Formula & Space group & Case & Method & Remark & Result \\
\hline
trigonal ditungsten carbide (W$_{2}$C) & P$\bar{3}$1m & F trapped at a vacancy of W, F next to 3 W and 1 C, including the vacancy's formation, F taken from HF with release of H2, removed W referred to the pure element & DFT-r2SCAN & not checked against measurements & energy of solution ΔE$_{sol}$ (ZPE not included) 2.16 eV; E$_{sol}$ (with ZPE) 2.11 eV \\
Al(111) with no preadsorbed species & - & band of the symmetric Al-O stretch of O bonded to three Al (mixed with the motion of the slab's own bonds; one mode per cell) at the reacting site after the step MoO2Cl2 → MoOCl2* + O*, 1.1 nm² cell & rev-vdW-DF2 & such values missed their lab check in r2SCAN+rVV10; the product may have lower forms & wave number (harmonic) 474 cm^-1 \\
hydroxylated m-HfO$_{2}$($\bar{1}$11) slab carrying 2.3 terminal OH and 2.3 bridging OH groups per square nanometre & - & reaction O-H* + GaMe3 → O-GaMe2* + CH4 (first ligand exchange), 1.31 nm² cell & rev-vdW-DF2//r2SCAN+rVV10 & not checked against measurements; includes a rearrangement of the surface; other bonds change too & E$_{ads}$ before reaction (negative = bound) -1.03 eV \\
GaN(10$\bar{1}$0) passivated by one NH$_{2}$ on each outermost Ga and one H on each outermost N, after replacing 6.1 NH$_{2}$ per nm² by Br & - & 0.99 nm² cell & r2SCAN+rVV10 & - & highest occupied energy level in the top half of the slab with respect to vacuum -6.29 eV; conduction band edge of the slab's upper half on the absolute (vacuum) scale -4.62 eV \\
A-type lanthanum oxide & - & substitutional C on the La site, net spin 2 μB at charge -3 and 1 μB at charge -4 & DFT-r2SCAN & the same atoms are lower as another defect; such energies were too low in their lab check & vertical electron photoionization energy of the defect in charge state -4 1.63 eV \\
amorphous CaMgSi2O6 & - & reaction Mg-O + NH3 → Mg-NH2 + H-O of one molecule with one Mg-O bond, at one 1.97 Å bond picked for a low product, with the attacked Mg bonded to 4 O, and the leaving O to 1 Si and 2 Mg at angles of 112° and 125° to the bond & rev-vdW-DF2 on r2SCAN+rVV10 geometries & the same calculation in r2SCAN+rVV10 missed its lab check on reaction energies; a learned potential made the glass; other bonds change too; the search is unsure in glasses with a metal; the attacked bond doesn't fully break & overall reaction energy from the free gas molecule and guest-free glass to the product (negative if downhill) 0.38 eV \\
amorphous In-Ga-Zn oxide (In:Ga:Zn = 1:1:2) & - & O atom (neighbours Ga at 1.82 Å (which has 4 O), Zn at 1.93 Å (4 O), Ga at 1.93 Å (4 O); 2.91 Å from the defect) at an O vacancy (charge 0; the missing O was bonded to 2 In and 1 Ga; nearest metals Ga at 1.5 Å, In at 1.7 Å, In at 2.2 Å, Ga at 3.3 Å and Ga at 3.5 Å) & HSE06 on r2SCAN geometries & such values missed their lab check; a learned potential made the glass & ¹⁷O quadrupolar coupling constant C_Q 5.35 MHz; EFG asymmetry parameter η 0.72 \\
a-In-Ga-O (cation ratio In:Ga = 2:1) & - & O atom (bonded to 2 In and 1 Ga; 3.05 Å from the defect) at an O vacancy holding two H (charge +2; as one H on metal and a hydroxyl; the missing O was bonded to 2 In and 2 Ga; nearest metals Ga at 1.9 Å, In at 2.2 Å, In at 2.3 Å, Ga at 3.3 Å and Ga at 3.5 Å) & DFT-r2SCAN & such values missed their lab check; a learned potential made the glass & ¹⁷O quadrupolar coupling constant C_Q -4.30 MHz; EFG asymmetry parameter η 0.65 \\
zinc-blende SiGe & F-43m & B on Ge's site next to P on Ge's site, an ordered alloy, charge 0, Cs symmetry, atom: the defect's B, with 4 Si as neighbours & DFT-r2SCAN & - & on-site force constant along the stiffest axis (all other atoms fixed) 12.4 eV/Å²; second-largest eigenvalue of the single-atom Hessian (all other atoms frozen) 12.1 eV/Å²; minimum principal value of the onsite force-constant tensor Φ$_{ii}$ (all other atoms clamped) 11.0 eV/Å² \\
hexagonal silicon carbide (SiC) & P6$_{3}$mc & Cl on C's site at the Si core of the basal 90° Shockley partial, 4H polytype, Burgers vector 1/3⟨1-100⟩, line along ⟨11-20⟩, glide plane (0001), core structure: glide set, with the single-period reconstruction, one defect per 12.3 Å of line & dielectric-dependent r2SCAN hybrid on r2SCAN geometries & the same calculation in r2SCAN missed its lab check in Si; an electronic state is unsure & binding energy to the dislocation (positive = attractive) for a mid-gap Fermi level, charge state +1 at the core and +3 in the bulk 1.85 eV \\
a-SiC:H with 42 at.% H (modeled as Si$_{40}$C$_{44}$H$_{60}$) & - & reaction Si-Si + H2S → Si-SH + H-Si of one molecule with one Si-Si bond, mean over 3 typical bonds & r2SCAN+rVV10 & barely checked against measurements; the glass is a bond-switching model; probably about 0.2 eV too low, to judge by coupled cluster on molecules; many such bonds gave no path & ΔE‡ (relative to the separated gas molecule and glass) 2.69 eV; energy barrier relative to the most stable pre-reaction complex at the bond 1.79 eV \\
a-Ga-Zn-O (cation ratio Ga:Zn = 2:1) & - & Ga atom (bonded to 4 O; 3.86 Å from the defect) at interstitial H (charge -1; as a hydroxyl; nearest metals Zn at 2.3 Å, Ga at 2.4 Å, Zn at 2.9 Å, Ga at 2.9 Å and Ga at 3.1 Å) & HSE06 on r2SCAN geometries & such values missed their lab check; a learned potential made the glass; metals trap two of the electrons; includes a lasting rearrangement of the glass; the sign means little, as η is near 1 & ⁷¹Ga NMR quadrupolar coupling parameter C_Q 15.6 MHz \\
the gas-phase dissociation BCpMe2⁻ → BCpMe + CH3⁻ & - & - & ωB97M-V//ωB97X-D3(BJ) & not checked against measurements & energy of dissociation at 0 K 4.07 eV \\
anatase TiO$_{2}$ co-doped with 1 Er substituting for Ti and 1 interstitial H per 16 formula units & - & lowest arrangement found, stress-free, space group Pm, the ideal anatase cell's axes a ≤ b & r2SCAN+rVV10 & not checked against measurements; includes local shifts around the defects & mean Ti polar displacement along the a axis 0.000 Å; average polar displacement of Ti along b 0.006 Å; average polar shift of Ti in the c direction 0.004 Å; polarization estimated from nominal ionic charges 0.2 μC/cm2 \\
missing oxygen atom near the interface of o-HfO$_{2}$(100) on a-SiO$_{2}$ & - & 5.0 Å into the amorphous SiO2 from interface 1, total charge 0, reaction: Si-Si + H2O → Si-OH + H-Si & r2SCAN + harmonic transition-state theory & one path at one site in one model; may include a change elsewhere in the stack; the start differs between HSE06 and r2SCAN; only H's modes are counted, with one too many at the saddle; no tunnelling; not checked against measurements & KIE (k$_{H}$/k$_{D}$) of the forward reaction at 125 °C 1.8; KIE (k$_{H}$/k$_{D}$) of the forward reaction at 400 °C 1.4 \\
(2×1)-reconstructed Si(100) surface with each dimer atom capped by one H & - & adsorbed product of the step Si-H* + Sb(NMe2)3 → Si-Sb(NMe2)2* + HNMe2, coverage 0.85 per nm² & r2SCAN on r2SCAN+rVV10 geometries & the product may have lower forms & ΔE$_{vac}$ (adsorbate-covered minus adsorbate-free surface) -0.32 eV \\